Simulation summary

A Cl atom (in Cl2HSi; bonded to Si) of reacted SiHCl3 (split into Cl2HSi (on N and Si) and Cl (on Si)) on β-Si3N4 (0001) surface without adsorbates (surface concentration Γ = 0.67 nm⁻²) was studied in r2SCAN+rVV10 (remark: the surface is metastable, as it has a lower form; other products may be lower), where its bond length Cl-Si equals 2.02 Å and its height above the adsorbate-free surface's top heavy atom equals 2.8 Å.